Calculated properties

## HfV<sub>3</sub>Si<sub>4</sub> (space group Pm), on the lattice of HfTi3Si4
PBEsol results
average DOS within approximately ±0.2 eV of the Fermi level: 0.863 states/eV per atom